Simulation summary

Crystal, Space group, System, Method, Remark, Result
ZnAlAsSe, "R3m, #160", carriers: electrons, hybrid DFT (HSE06), -, "smallest principal electron effective mass (HSE06) 0.14 m_0; effective mass m* of electrons along the axis of largest mass from the HSE06 hybrid functional 0.16 m_0; m*_DOS,e (HSE06) 0.15 m_0; assured m*_DOS,e (HSE06) 0.15 m_0; N_v*K* (electrons, HSE06) 0.9; assured n-type complexity factor calculated with the HSE06 hybrid functional 0.9"
Li4VO4F, "P21, #4", carriers: both, hybrid DFT (HSE06), -, "smallest principal electron effective mass (HSE06) 10.48 m_0; assured m*_DOS,e (HSE06) 11.93 m_0; N_v*K* (electrons, HSE06) 1.8; assured n-type complexity factor calculated with the HSE06 hybrid functional 1.8; HSE06 minimum direct CB1–CB2 splitting near the CBM 0.00 eV; smallest vertical energy difference, up to 5 eV, between the electron band and the next band near the conduction band edge in HSE06 0.00 eV"
Ba2Sc2O5, "Ima2, #46", carriers: electrons, hybrid DFT (HSE06), -, "smallest principal electron effective mass (HSE06) 0.66 m_0; effective mass m* of electrons along the axis of largest mass from the HSE06 hybrid functional 0.82 m_0; assured m*_DOS,e (HSE06) 0.72 m_0; N_v*K* (electrons, HSE06) 0.9; assured n-type complexity factor calculated with the HSE06 hybrid functional 0.9; HSE06 minimum direct CB1–CB2 splitting near the CBM 1.03 eV"
chalcopyrite ZnGeP2, "I-42d, #122", carriers: electrons, hybrid DFT (HSE06), -, "smallest principal electron effective mass (HSE06) 0.29 m_0; effective mass m* of electrons along the axis of largest mass from the HSE06 hybrid functional 0.44 m_0; assured m*_DOS,e (HSE06) 0.98 m_0; N_v*K* (electrons, HSE06) 4.2; assured n-type complexity factor calculated with the HSE06 hybrid functional 4.2; HSE06 minimum direct CB1–CB2 splitting near the CBM 0.00 eV"
BaSrZrSnO6, "F-43m, #216", carriers: electrons, hybrid DFT (HSE06), -, "smallest principal electron effective mass (HSE06) 0.40 m_0; effective mass m* of electrons along the axis of largest mass from the HSE06 hybrid functional 0.40 m_0; assured m*_DOS,e (HSE06) 0.39 m_0; N_v*K* (electrons, HSE06) 1.1; assured n-type complexity factor calculated with the HSE06 hybrid functional 1; HSE06 minimum direct CB1–CB2 splitting near the CBM 0.14 eV"
MoOF3, P21/c, carriers: electrons, hybrid DFT (HSE06), without spin-orbit coupling, "smallest principal electron effective mass (HSE06) 6.37 m_0; effective mass m* of electrons along the axis of largest mass from the HSE06 hybrid functional 14.88 m_0; assured m*_DOS,e (HSE06) 6.50 m_0; N_v*K* (electrons, HSE06) 1.5; assured n-type complexity factor calculated with the HSE06 hybrid functional 1.5; HSE06 minimum direct CB1–CB2 splitting near the CBM 0.00 eV"